Relaxed structures from a DFT study of interstitial C near the interface of nitrided SiO2 on the polar faces of 4H-SiC

They can include metastable forms and reference structures, such as a clean host or a free molecule. Learned potentials proposed many of the starting structures, and made any amorphous part.

A periodic cell (C84H3N13O62Si122), relaxed in r2SCAN:
284
Lattice="11.0972 0 0 -0.4268 11.089 0 -0.4669 -0.38 26.8402" pbc="T T T"
C 7.983 0.701 0.581
C 2.044 2.066 0.691
C 6.352 6.508 0.728
C 3.293 7.281 0.686
C 0.221 7.941 0.668
C 10.141 2.933 0.805
N 5.013 1.376 0.929
C 1.22 5.055 0.858
N 8.378 8.784 0.884
N 5.411 9.564 0.865
N 2.457 10.249 0.934
N 10.548 10.97 0.894
N 7.1 3.601 0.977
N 4.199 4.284 0.965
N 9.253 5.821 1.008
Si 1.585 0.329 1.343
Si 9.736 1.132 1.318
Si 5.035 7.846 1.265
Si 2.002 8.547 1.321
Si 10.053 9.285 1.282
Si 7.106 10.003 1.262
Si 6.682 1.901 1.37
Si 3.764 2.589 1.357
Si 0.777 3.328 1.42
Si 8.782 4.131 1.432
Si 5.848 4.775 1.424
Si 2.95 5.511 1.421
Si 8.051 7.072 1.398
Si 4.145 10.756 1.36
Si -0.154 6.246 1.457
C 1.582 0.379 3.239
C 9.688 1.13 3.219
C 4.998 7.768 3.189
C 1.997 8.494 3.221
C 10.13 9.234 3.201
C 7.131 10.024 3.189
C 4.145 10.73 3.248
C 6.711 1.855 3.254
C 3.716 2.591 3.256
C 0.752 3.331 3.289
C 8.835 4.084 3.3
C 5.859 4.828 3.295
C 2.885 5.56 3.29
C -0.116 6.285 3.31
C 7.981 7.054 3.275
Si 8.841 10.482 3.844
Si 6.278 0.136 3.88
Si 3.29 0.868 3.886
Si 0.305 1.602 3.882
Si 8.41 2.35 3.892
Si 5.427 3.09 3.899
Si 2.457 3.826 3.911
Si 10.551 4.558 3.918
Si 7.558 5.326 3.918
Si 4.586 6.06 3.899
Si 1.594 6.784 3.902
Si 9.693 7.535 3.899
Si 6.7 8.293 3.858
Si 3.714 9.002 3.856
Si 0.726 9.737 3.863
C 6.275 0.134 5.782
C 3.29 0.871 5.783
C 0.301 1.605 5.776
C 8.412 2.348 5.785
C 5.431 3.092 5.788
C 2.447 3.832 5.795
C 10.549 4.566 5.799
C 7.556 5.321 5.801
C 4.579 6.06 5.79
C 1.587 6.788 5.794
C 9.688 7.534 5.788
C 6.694 8.278 5.768
C 3.711 9 5.768
C 0.727 9.734 5.766
C 8.836 10.476 5.752
Si 1.581 0.367 6.393
Si 9.69 1.107 6.391
Si 6.705 1.857 6.413
Si 3.726 2.598 6.408
Si 0.735 3.333 6.406
Si 8.833 4.082 6.404
Si 5.85 4.822 6.419
Si 2.874 5.561 6.412
Si -0.129 6.301 6.407
Si 7.978 7.047 6.414
Si 4.993 7.78 6.413
Si 2.007 8.51 6.415
Si 10.117 9.255 6.405
Si 7.128 9.994 6.402
Si 4.139 10.725 6.407
C 1.579 0.363 8.277
C 9.686 1.103 8.272
C 6.702 1.861 8.305
C 3.728 2.601 8.289
C 0.732 3.336 8.289
C 8.824 4.088 8.279
C 5.843 4.82 8.31
C 2.873 5.561 8.294
C -0.137 6.307 8.287
C 7.977 7.043 8.31
C 4.988 7.775 8.308
C 2.001 8.509 8.317
C 10.115 9.258 8.303
C 7.123 9.992 8.299
C 4.135 10.724 8.307
Si -0.122 -0.108 8.932
Si 7.982 0.627 8.931
Si 4.992 1.364 8.935
Si 2.028 2.078 8.886
Si 10.089 2.837 8.867
Si 7.126 3.591 8.934
Si 4.139 4.325 8.947
Si 1.159 5.094 8.893
Si 9.264 5.804 8.933
Si 6.268 6.545 8.944
Si 0.287 8.02 8.95
Si 8.408 8.77 8.938
Si 5.415 9.493 8.943
Si 2.424 10.233 8.95
Si 3.283 7.277 8.956
C 2.034 2.068 10.749
C 10.079 2.835 10.719
C -0.119 -0.099 10.84
C 7.98 0.631 10.83
C 4.983 1.364 10.832
C 7.131 3.596 10.831
C 1.159 5.107 10.758
C 9.265 5.801 10.839
C 6.268 6.543 10.843
C 8.406 8.777 10.835
C 5.405 9.482 10.846
C 4.139 4.327 10.86
C 3.272 7.27 10.867
C 0.271 8.017 10.862
C 2.413 10.228 10.863
Si 0.724 3.335 11.158
Si 9.7 1.143 11.438
Si 6.691 1.87 11.439
Si 8.857 4.064 11.442
Si 7.982 7.047 11.444
Si 1.579 0.394 11.5
Si 3.694 2.597 11.462
Si 5.857 4.82 11.483
Si 2.839 5.54 11.499
Si -0.129 6.277 11.497
Si 4.978 7.75 11.498
Si 1.975 8.496 11.491
Si 10.108 9.278 11.48
Si 7.11 9.998 11.455
Si 4.129 10.724 11.46
C 0.723 3.331 12.884
C 9.712 1.172 13.34
C 6.672 1.88 13.309
C 7.987 7.058 13.312
C 7.096 10.009 13.343
C 3.674 2.606 13.371
C 8.89 4.051 13.365
C 5.895 4.827 13.401
C 2.82 5.504 13.449
C 4.958 7.722 13.424
C 1.955 8.488 13.377
C 10.097 9.311 13.395
C 4.12 10.711 13.35
C 1.576 0.417 13.491
C -0.138 6.256 13.46
Si 6.235 0.157 13.943
Si 0.345 1.839 13.905
Si 8.392 2.359 13.929
Si 2.202 3.735 13.901
Si -0.386 4.385 13.912
Si 7.652 5.331 13.937
Si 3.671 8.984 13.935
Si 8.789 10.554 13.948
Si 3.315 0.883 14.007
Si 5.407 3.118 13.985
Si 9.66 7.584 13.979
Si 6.687 8.266 13.979
Si 4.552 5.962 14.073
Si 1.559 6.74 14.097
Si 0.702 9.748 14.074
C 0.721 3.3 15.207
H 6.698 8.265 15.46
O 3.601 0.953 15.637
O 8.362 2.192 15.572
O 7.944 5.459 15.553
O 3.474 8.954 15.559
O 8.528 10.74 15.584
N 6.266 0.402 15.689
N 5.346 3.078 15.742
O 4.593 5.686 15.723
N 9.477 7.791 15.697
N 0.717 9.448 15.826
N 1.625 6.82 15.878
Si 7.887 0.752 16.18
Si 5.016 1.452 16.302
H 0.708 3.273 16.296
Si 2.119 8.468 16.31
Si 8.953 6.338 16.465
Si 4.998 4.456 16.73
O 10.334 5.473 16.744
Si 10.457 8.802 16.713
Si 0.599 6.286 17.188
O 6.172 4.974 17.741
O 0.026 7.718 17.735
O 7.85 0.848 17.769
O 3.842 3.934 17.785
O 8.142 6.757 17.78
O 2.587 8.497 17.838
O 9.734 9.714 17.838
O 4.856 1.532 17.924
O 1.186 5.695 18.601
Si 6.907 6.119 18.604
Si 3.944 2.631 18.764
O 0.21 0.662 18.892
O 2.472 2.003 19.016
O 5.868 7.297 18.976
O 5.992 9.974 19.018
Si 7.433 0.132 19.149
Si 9.921 10.478 19.251
Si 2.46 8.892 19.386
O 2.063 10.458 19.442
Si 1.665 0.76 19.62
Si 5.496 8.631 19.801
O 8.425 10.754 19.764
O 7.624 5.489 19.915
Si 0.733 6.415 20.02
O 10.197 6.318 20.116
O 1.412 7.891 20.105
O 3.913 8.707 20.06
O 4.596 2.958 20.195
C 6.891 1.609 20.258
O 8.049 2.188 20.374
O -0.464 9.818 20.588
Si 8.908 5.719 20.88
O 1.338 0.868 21.218
O 6.241 8.556 21.227
O 1.247 5.655 21.348
Si 5.39 2.462 21.564
O 9.191 4.261 21.575
Si 8.183 3.046 21.837
Si 0.171 10.646 21.859
O 6.651 3.405 22.136
O 8.502 6.708 22.07
O 5.475 0.93 22.167
O 7.497 10.622 22.253
Si 6.57 9.333 22.594
O 4.191 2.946 22.683
O 10.499 -0.05 22.848
O 8.844 1.942 22.794
O 1.258 9.886 22.794
Si 1.388 5.707 22.953
Si 8.992 0.356 23.144
O 2.013 4.299 23.373
O 2.374 6.892 23.434
O 5.238 9.79 23.363
Si 7.76 6.85 23.488
Si 5.243 0.237 23.6
O 6.482 5.865 23.617
O 7.346 8.389 23.617
O -0.014 5.981 23.716
O 3.683 0.23 23.918
Si 3.353 3.56 23.892
Si 2.01 10.341 24.169
O 8.637 -0.004 24.69
O 4.324 4.635 24.655
O 8.741 6.601 24.714
O 4.598 7.306 24.702
O 6.132 0.876 24.819
Si 5.353 5.867 24.777
Si 3.001 7.501 24.784
O 2.541 9.029 24.93
O 2.695 2.534 25.002
O 1.475 0.137 25.117
Si 10.183 6.027 25.061
O -0.031 2.2 25.2
O 8.253 2.368 25.401
O 9.928 4.473 25.472
Si 7.581 0.869 25.577
Si 1.461 1.681 25.639
Si 9.737 2.907 25.83
O 2.545 6.667 26.111
O -0.247 7.121 26.097
O 6.166 5.858 26.178
H 0.803 4.676 26.608

A periodic cell (C84H3N13O62Si122), relaxed in r2SCAN:
284
Lattice="11.0972 0 0 -0.4268 11.089 0 -0.4669 -0.38 26.8402" pbc="T T T"
C 7.982 0.697 0.548
C 2.011 2.048 0.726
C 3.279 7.289 0.697
C 0.202 7.944 0.682
C 10.118 2.935 0.798
C 6.339 6.521 0.763
N 4.997 1.377 0.922
C 1.208 5.054 0.864
N 8.368 8.784 0.888
N 5.399 9.567 0.867
N 2.441 10.249 0.942
N 10.536 10.968 0.899
N 7.087 3.608 0.967
N 4.184 4.282 0.977
N 9.242 5.823 1.008
Si 9.722 1.132 1.312
Si 6.673 1.902 1.347
Si 5.021 7.854 1.281
Si 1.986 8.55 1.333
Si 10.039 9.285 1.294
Si 7.097 10.006 1.256
Si 1.567 0.319 1.369
Si 3.748 2.586 1.363
Si 0.753 3.329 1.427
Si 8.768 4.136 1.429
Si 5.834 4.777 1.433
Si 2.937 5.514 1.426
Si 8.044 7.077 1.412
Si 4.131 10.758 1.36
Si -0.166 6.248 1.464
C 9.677 1.134 3.215
C 6.703 1.858 3.239
C 4.987 7.775 3.197
C 1.985 8.498 3.229
C 10.119 9.239 3.209
C 7.122 10.029 3.185
C 4.135 10.735 3.248
C 1.57 0.377 3.254
C 3.705 2.591 3.258
C 0.737 3.334 3.293
C 8.824 4.089 3.297
C 5.85 4.83 3.299
C 2.875 5.565 3.293
C -0.126 6.288 3.315
C 7.976 7.059 3.283
Si 8.831 10.487 3.844
Si 6.269 0.142 3.875
Si 3.28 0.87 3.891
Si 0.293 1.605 3.885
Si 8.4 2.354 3.887
Si 5.419 3.091 3.895
Si 2.446 3.83 3.91
Si 10.54 4.563 3.92
Si 7.55 5.33 3.92
Si 4.576 6.065 3.902
Si 1.584 6.788 3.906
Si 9.685 7.54 3.905
Si 6.693 8.299 3.859
Si 3.703 9.008 3.861
Si 0.714 9.738 3.874
C 6.269 0.141 5.777
C 3.284 0.876 5.784
C 0.294 1.611 5.776
C 8.406 2.354 5.78
C 5.426 3.097 5.784
C 2.441 3.838 5.793
C 10.542 4.573 5.799
C 7.551 5.328 5.8
C 4.574 6.067 5.789
C 1.581 6.795 5.795
C 9.683 7.541 5.791
C 6.689 8.286 5.767
C 3.704 9.008 5.769
C 0.72 9.739 5.772
C 8.83 10.483 5.751
Si 1.575 0.374 6.395
Si 9.683 1.114 6.389
Si 6.7 1.863 6.41
Si 3.721 2.604 6.405
Si 0.729 3.339 6.404
Si 8.827 4.088 6.402
Si 5.846 4.828 6.415
Si 2.869 5.567 6.41
Si -0.134 6.308 6.407
Si 7.973 7.054 6.412
Si 4.988 7.789 6.411
Si 2.001 8.517 6.417
Si 10.111 9.262 6.408
Si 7.122 10.003 6.4
Si 4.135 10.733 6.407
C 1.578 0.372 8.276
C 9.684 1.111 8.269
C 6.701 1.869 8.3
C 3.727 2.61 8.284
C 0.73 3.344 8.285
C 8.823 4.096 8.274
C 5.842 4.829 8.303
C 2.871 5.57 8.288
C -0.139 6.316 8.284
C 7.976 7.053 8.306
C 4.986 7.786 8.303
C 1.999 8.519 8.316
C 10.113 9.268 8.302
C 7.122 10.002 8.295
C 4.133 10.735 8.304
Si -0.122 -0.098 8.931
Si 7.981 0.636 8.928
Si 4.992 1.374 8.932
Si 2.028 2.087 8.882
Si 10.088 2.845 8.863
Si 7.126 3.6 8.927
Si 4.138 4.335 8.939
Si 1.157 5.103 8.886
Si 9.262 5.813 8.928
Si 6.267 6.556 8.935
Si 3.282 7.288 8.95
Si 0.286 8.03 8.948
Si 8.406 8.781 8.935
Si 5.415 9.505 8.939
Si 2.424 10.243 8.949
C 2.038 2.079 10.744
C 10.081 2.846 10.713
C 1.158 5.117 10.748
C -0.115 -0.087 10.838
C 7.984 0.643 10.826
C 4.987 1.377 10.828
C 7.134 3.607 10.821
C 4.14 4.34 10.847
C 9.266 5.812 10.831
C 6.27 6.559 10.829
C 8.409 8.791 10.831
C 5.409 9.499 10.839
C 3.273 7.283 10.857
C 0.273 8.029 10.858
C 2.418 10.241 10.863
Si 0.726 3.345 11.15
Si 9.704 1.155 11.436
Si 6.697 1.883 11.434
Si 8.86 4.074 11.434
Si 7.984 7.059 11.434
Si 1.584 0.406 11.5
Si 3.698 2.612 11.454
Si 5.861 4.835 11.462
Si 2.838 5.553 11.482
Si -0.127 6.288 11.488
Si 4.981 7.769 11.481
Si 1.978 8.508 11.486
Si 10.111 9.292 11.477
Si 7.114 10.012 11.453
Si 4.135 10.739 11.46
C 0.729 3.342 12.875
C 9.721 1.184 13.338
C 6.682 1.897 13.302
C 7.991 7.072 13.3
C 7.105 10.025 13.343
C 3.684 2.626 13.361
C 8.896 4.063 13.354
C 5.9 4.849 13.369
C 2.82 5.52 13.421
C -0.134 6.267 13.446
C 4.963 7.747 13.398
C 1.96 8.501 13.372
C 10.104 9.325 13.39
C 4.132 10.729 13.353
C 1.587 0.43 13.495
Si 6.25 0.177 13.947
Si 0.354 1.853 13.901
Si 8.402 2.373 13.927
Si 2.21 3.751 13.887
Si -0.379 4.397 13.902
Si 7.655 5.343 13.916
Si 3.676 9 13.928
Si 3.329 0.906 14.004
Si 5.421 3.146 13.963
Si 4.553 5.992 14.019
Si 9.668 7.596 13.962
Si 6.692 8.278 13.969
Si 8.797 10.569 13.952
Si 1.563 6.748 14.085
Si 0.709 9.758 14.073
C 0.733 3.315 15.196
H 6.695 8.268 15.45
O 7.939 5.457 15.534
O 3.637 1.002 15.631
O 8.386 2.209 15.57
O 3.478 8.961 15.553
O 8.544 10.756 15.59
N 6.295 0.436 15.694
N 5.391 3.138 15.717
O 4.582 5.752 15.659
N 9.488 7.787 15.677
N 0.722 9.444 15.823
N 1.629 6.815 15.867
Si 7.917 0.775 16.204
Si 5.059 1.508 16.278
H 0.72 3.293 16.285
Si 2.125 8.46 16.298
Si 8.973 6.323 16.432
Si 4.98 4.536 16.668
O 10.353 5.458 16.699
Si -0.636 8.788 16.704
Si 0.605 6.272 17.18
O 3.756 3.971 17.618
O 6.06 5.143 17.729
O 0.02 7.699 17.729
O 7.899 0.895 17.787
O 8.193 6.741 17.753
O 2.579 8.471 17.827
O 9.736 9.701 17.832
O 4.888 1.605 17.898
Si 6.849 6.31 18.531
Si 3.931 2.715 18.641
O 1.158 5.668 18.603
O 5.961 7.657 18.698
O 0.32 0.641 18.806
O 2.53 2.02 19.046
Si 10.021 10.485 19.213
Si 7.627 0.405 19.295
O 6.061 10.332 19.336
Si 2.482 8.867 19.375
O 2.11 10.443 19.432
Si 1.731 0.747 19.601
Si 5.553 8.825 19.745
O 9.034 -0.171 19.804
O 7.443 5.746 19.919
Si 0.691 6.382 20.026
O 3.964 8.778 19.995
O 10.147 6.221 20.115
O 1.441 7.843 20.096
O 7.387 1.753 20.171
C 4.585 3.383 20.295
O 4.486 4.598 20.458
O -0.371 9.797 20.54
Si 8.819 5.496 20.738
O 8.985 3.868 20.851
O 6.244 8.427 21.143
O 1.368 0.869 21.19
Si 8.012 2.677 21.375
O 1.199 5.654 21.385
Si 0.22 10.63 21.828
Si 5.251 2.634 21.921
O 6.708 3.337 22.087
O 5.498 1.039 22.16
O 8.561 6.101 22.206
O 7.59 10.411 22.166
O 8.804 1.775 22.463
Si 6.609 9.181 22.506
O 10.546 -0.106 22.827
O 1.318 9.888 22.763
Si 9.006 0.265 23.015
O 4.157 3.03 23.02
Si 1.334 5.761 22.986
O 5.308 9.772 23.255
O 2.365 6.918 23.448
O 7.355 8.144 23.448
Si 5.295 0.206 23.538
O 1.919 4.35 23.489
Si 7.728 6.585 23.481
O 6.376 5.711 23.676
O -0.059 6.071 23.741
O 3.733 0.225 23.863
Si 3.222 3.677 24.142
Si 2.048 10.359 24.141
O 8.628 -0.016 24.581
O 4.593 7.353 24.73
O 6.144 0.831 24.788
O 8.652 6.506 24.784
Si 2.99 7.532 24.797
O 4.174 4.748 24.888
Si 5.303 5.899 24.858
O 2.564 9.065 24.934
O 1.512 0.142 25.095
Si 10.139 6.029 25.087
O -0.069 2.136 25.209
O 2.623 2.575 25.157
O 8.264 2.348 25.337
Si 7.605 0.843 25.516
O 9.979 4.451 25.467
Si 1.407 1.644 25.696
Si 9.723 2.895 25.82
O 2.504 6.716 26.122
O -0.296 7.136 26.113
O 6.17 5.904 26.215
H 0.787 4.679 26.615

A periodic cell (C84H3N13O62Si122, charge +1, net moment 1 μB), relaxed in r2SCAN:
284
Lattice="11.0972 0 0 -0.4268 11.089 0 -0.4669 -0.38 26.8402" pbc="T T T"
C 8.034 0.677 0.615
C 2.031 2.04 0.735
C 3.296 7.282 0.705
C 0.217 7.935 0.69
C 10.137 2.922 0.819
C 6.359 6.516 0.778
N 5.02 1.369 0.937
C 1.226 5.046 0.871
N 8.388 8.774 0.9
N 5.423 9.562 0.877
N 2.463 10.241 0.945
N 10.561 10.959 0.913
N 7.107 3.597 0.975
N 4.203 4.273 0.981
N 9.261 5.813 1.014
Si 5.04 7.85 1.293
Si 2.004 8.543 1.341
Si 10.059 9.276 1.309
Si 7.122 9.991 1.288
Si 1.59 0.309 1.384
Si 9.756 1.12 1.357
Si 6.695 1.893 1.373
Si 3.77 2.578 1.377
Si 0.773 3.322 1.442
Si 8.786 4.127 1.446
Si 5.854 4.768 1.442
Si 2.955 5.506 1.435
Si 8.064 7.067 1.426
Si 4.153 10.751 1.375
Si -0.148 6.239 1.475
C 9.702 1.127 3.243
C 5.002 7.769 3.205
C 2 8.493 3.235
C 10.136 9.232 3.219
C 7.14 10.019 3.204
C 1.59 0.371 3.264
C 6.722 1.851 3.256
C 3.722 2.586 3.267
C 0.756 3.328 3.303
C 8.841 4.082 3.308
C 5.866 4.824 3.305
C 2.892 5.559 3.298
C -0.109 6.282 3.322
C 7.993 7.051 3.292
C 4.152 10.728 3.257
Si 6.286 0.134 3.888
Si 3.298 0.864 3.901
Si 0.315 1.6 3.903
Si 8.419 2.348 3.903
Si 5.436 3.086 3.905
Si 2.463 3.825 3.919
Si 10.557 4.557 3.93
Si 7.566 5.323 3.929
Si 4.592 6.059 3.908
Si 1.6 6.782 3.912
Si 9.701 7.533 3.915
Si 6.708 8.29 3.872
Si 3.718 9.001 3.869
Si 0.731 9.732 3.884
Si 8.85 10.479 3.862
C 6.283 0.136 5.785
C 3.297 0.872 5.791
C 0.31 1.607 5.788
C 8.42 2.35 5.791
C 5.439 3.093 5.791
C 2.454 3.834 5.799
C 10.556 4.569 5.806
C 7.565 5.323 5.806
C 4.587 6.063 5.793
C 1.594 6.79 5.799
C 9.696 7.536 5.797
C 6.701 8.28 5.775
C 3.716 9.003 5.774
C 0.733 9.735 5.779
C 8.844 10.477 5.763
Si 1.589 0.369 6.402
Si 9.698 1.109 6.397
Si 6.713 1.859 6.416
Si 3.733 2.6 6.41
Si 0.743 3.336 6.411
Si 8.841 4.084 6.408
Si 5.858 4.824 6.418
Si 2.882 5.564 6.412
Si -0.121 6.304 6.412
Si 7.986 7.05 6.418
Si 4.999 7.784 6.415
Si 2.013 8.513 6.421
Si 10.124 9.257 6.415
Si 7.135 9.997 6.407
Si 4.147 10.729 6.411
C 1.587 0.368 8.281
C 9.694 1.108 8.275
C 6.71 1.865 8.303
C 3.735 2.607 8.287
C 0.74 3.342 8.29
C 8.833 4.093 8.278
C 5.852 4.827 8.305
C 2.88 5.568 8.29
C -0.129 6.314 8.288
C 7.986 7.05 8.309
C 4.995 7.784 8.305
C 2.008 8.516 8.319
C 10.123 9.264 8.308
C 7.132 9.999 8.299
C 4.142 10.732 8.307
Si -0.114 -0.101 8.934
Si 7.991 0.634 8.929
Si 5 1.371 8.931
Si 2.036 2.084 8.883
Si 10.097 2.842 8.865
Si 7.136 3.597 8.925
Si 4.146 4.333 8.935
Si 1.166 5.101 8.886
Si 9.271 5.81 8.928
Si 6.276 6.555 8.931
Si 3.29 7.286 8.948
Si 0.294 8.027 8.95
Si 8.415 8.778 8.937
Si 5.424 9.504 8.937
Si 2.433 10.24 8.95
C 2.042 2.077 10.744
C 10.087 2.844 10.716
C 1.163 5.116 10.749
C -0.111 -0.089 10.842
C 7.991 0.643 10.828
C 4.993 1.377 10.827
C 7.141 3.606 10.817
C 4.145 4.34 10.84
C 9.271 5.811 10.832
C 6.276 6.561 10.824
C 8.414 8.789 10.834
C 5.416 9.502 10.835
C 3.278 7.283 10.855
C 0.277 8.027 10.861
C 2.423 10.239 10.864
Si 0.731 3.344 11.148
Si 9.709 1.153 11.437
Si 6.703 1.883 11.427
Si 3.702 2.613 11.441
Si 8.865 4.073 11.43
Si 5.867 4.836 11.443
Si 7.988 7.058 11.43
Si 1.587 0.404 11.495
Si 2.843 5.552 11.473
Si -0.123 6.286 11.484
Si 4.987 7.774 11.467
Si 1.982 8.506 11.483
Si 10.115 9.29 11.478
Si 7.12 10.012 11.45
Si 4.14 10.739 11.453
C 0.732 3.341 12.874
C 9.722 1.184 13.343
C 6.686 1.899 13.299
C 3.686 2.629 13.348
C 5.902 4.855 13.346
C 7.991 7.07 13.299
C 7.107 10.027 13.344
C 4.132 10.73 13.35
C 8.898 4.064 13.354
C 2.826 5.521 13.416
C -0.134 6.264 13.443
C 4.967 7.76 13.379
C 1.96 8.499 13.373
C 10.102 9.322 13.397
C 1.584 0.428 13.491
Si 6.25 0.178 13.935
Si 0.355 1.853 13.9
Si 8.405 2.376 13.926
Si 5.424 3.156 13.929
Si 2.213 3.754 13.879
Si -0.378 4.396 13.896
Si 7.651 5.341 13.905
Si 3.676 9.001 13.921
Si 3.324 0.908 13.977
Si 4.563 6.013 13.975
Si 9.666 7.588 13.958
Si 6.692 8.281 13.962
Si 8.798 10.57 13.954
Si 1.562 6.743 14.075
Si 0.708 9.756 14.07
C 0.735 3.319 15.194
H 6.687 8.269 15.444
O 7.905 5.441 15.533
O 3.475 8.953 15.549
O 3.625 1.025 15.607
O 8.382 2.215 15.573
O 4.64 5.827 15.623
O 8.535 10.758 15.597
N 6.287 0.448 15.693
N 5.399 3.166 15.693
N 9.474 7.766 15.678
N 0.715 9.432 15.825
N 1.617 6.797 15.863
Si 7.913 0.783 16.199
Si 5.056 1.531 16.22
H 0.714 3.301 16.284
Si 2.12 8.442 16.284
Si 8.937 6.31 16.429
Si 4.956 4.579 16.594
O 10.317 5.45 16.727
Si 10.453 8.765 16.693
Si 0.587 6.258 17.171
O 3.572 4.053 17.379
O 8.109 6.722 17.731
O 0.015 7.686 17.729
O 7.867 0.901 17.789
O 4.749 1.687 17.833
O 5.921 5.125 17.803
O 2.582 8.436 17.815
O 9.702 9.651 17.827
Si 3.629 2.757 18.311
Si 6.783 6.306 18.539
O 1.146 5.665 18.607
O 5.888 7.645 18.746
O 0.16 0.648 18.793
O 2.301 2.069 18.857
Si 9.941 10.434 19.208
Si 7.576 0.37 19.276
Si 2.421 8.895 19.335
O 5.959 10.352 19.311
O 2.019 10.477 19.299
Si 1.603 0.753 19.508
Si 5.473 8.848 19.755
O 8.505 10.787 19.791
O 7.404 5.734 19.921
C 4.346 3.337 19.976
Si 0.659 6.406 20.01
O 3.883 8.837 20.009
O 10.114 6.237 20.098
O 1.389 7.877 20.078
O 7.381 1.708 20.185
O -0.399 9.817 20.542
O 4.733 2.448 20.701
O 9.01 3.833 20.73
Si 8.807 5.466 20.7
O 1.351 0.899 21.114
O 6.16 8.481 21.162
Si 8.074 2.655 21.318
O 1.182 5.682 21.371
Si 0.216 10.67 21.806
O 6.777 3.397 22.034
O 8.56 5.946 22.211
O 7.617 10.393 22.182
Si 5.463 2.547 22.288
O 5.801 1.023 22.526
O 8.815 1.78 22.452
Si 6.649 9.157 22.525
O 1.343 9.947 22.72
O 10.563 -0.064 22.828
Si 9.012 0.269 23.031
Si 1.334 5.762 22.977
O 4.24 3.08 23.101
O 1.97 4.343 23.419
O 2.371 6.908 23.445
O 7.453 8.075 23.354
O 5.403 9.689 23.412
Si 7.748 6.508 23.469
O 6.354 5.696 23.679
Si 5.371 0.083 23.785
O -0.046 6.035 23.757
O 3.784 0.189 23.864
Si 2.055 10.362 24.126
Si 3.218 3.71 24.195
O 8.614 -0.024 24.586
O 4.591 7.365 24.735
O 8.653 6.447 24.78
Si 2.984 7.527 24.802
O 4.16 4.781 24.935
Si 5.306 5.922 24.885
O 2.546 9.058 24.907
O 1.535 0.152 25.077
O 6.117 0.708 25.073
Si 10.147 6 25.107
O -0.068 2.112 25.218
O 2.615 2.58 25.154
O 8.268 2.313 25.364
O 9.993 4.422 25.477
Si 7.653 0.799 25.622
Si 1.408 1.636 25.715
Si 9.731 2.873 25.847
O 2.503 6.722 26.127
O -0.301 7.124 26.116
O 6.189 5.918 26.222
H 0.802 4.668 26.622
